Formula, Symmetry, Functional, Result
cubic IrAu₃Zn₄, Im-3m, r²SCAN, density ρ 14.45 g/cm3; energy relative to competing phases 29 meV atom⁻¹; crystal binding energy relative to isolated atoms 3.11 eV atom⁻¹; electronic density of states at the Fermi level N(EF) 0.45 per eV per atom
orthorhombic CsRbTe, Pnma, r²SCAN, density ρ 3.86 g/cm3; energy relative to competing phases -18 meV atom⁻¹; crystal binding energy relative to isolated atoms 2.47 eV atom⁻¹